First-principles data

ordered Hf$_{0.5}$Ti$_{0.5}$N (P4/mmm) (pressure: 10 GPa) was studied in WC, where its N(E) within ~0.2 eV of E$_{F}$ equals 0.374 states/eV per atom and its average band velocity magnitude at E$_{F}$ equals 7.939 10⁵ m/s.
Within DFT-r2SCAN, SbVO$_{4}$ (Cmmm) is found to have a N(E) within ~0.2 eV of E$_{F}$ of 0.122 states/eV per atom, a spin polarisation in the vicinity of the Fermi level of 65.37 % and a maximum atom-resolved spin moment of 1.462 μB.
Within WC, CuZrO3 (R3) (remark: not the ground state) is found to have a N(E) within ~0.2 eV of E$_{F}$ of 0.867 states/eV per atom and a maximum atom-resolved spin moment of 0.507 μB.
Within DFT-PBE, ordered W$_{0.5}$Mo$_{0.5}$Sb (P$\bar{6}$m2) (biaxially strained by +0.8% in the (10$\bar{1}$0) plane) is found to have a N(E) within ~0.2 eV of E$_{F}$ of 0.527 states/eV per atom, an average band velocity magnitude at E$_{F}$ of 4.946 10⁵ m/s, an energy difference ΔE with respect to the unstrained lattice of 1.907 meV/atom and a ⟨σ$_{∥}$⟩ (tension positive) of 1.946 GPa.
CoCuSi$_{4}$ (R$\bar{3}$m) (biaxially strained by +1.5% in the (0001) plane) was studied in DFT-PBEsol, where its N(E) within ~0.2 eV of E$_{F}$ equals 0.277 states/eV per atom, its energy difference ΔE with respect to the unstrained lattice equals 4.784 meV/atom and its ⟨σ$_{∥}$⟩ (tension positive) equals 3.862 GPa.
Within LAK, GeNbCSn (P3m1) is found to have a N(E) within ~0.2 eV of E$_{F}$ of 0.603 states/eV per atom and an average band velocity magnitude at E$_{F}$ of 3.982 10⁵ m/s.
Within rSCAN, Cu$_{2}$PbPAs (P4mm) (pressure: 8 GPa) is found to have a N(E) within ~0.2 eV of E$_{F}$ of 0.321 states/eV per atom.
LaNiCdSi (Cmmm) was studied in DFT-r2SCAN, where its N(E) within ~0.2 eV of E$_{F}$ equals 0.631 states/eV per atom.